Simulation summary

MnGa2SnO6 (P-6m2)
functional: DFT (PBEsol)
net moment: 0.4 μB per atom

GdTiO2S (No. 123)
functional: r2SCAN+rVV10
net moment: 1.4 μB per atom

W2CrO9 (No. 65), on the lattice of W2MoO9
functional: vdW-DF2
net moment: 0.0 μB per atom

TiS (No. 216)
functional: DFT (PBEsol)
net moment: 0.3 μB per atom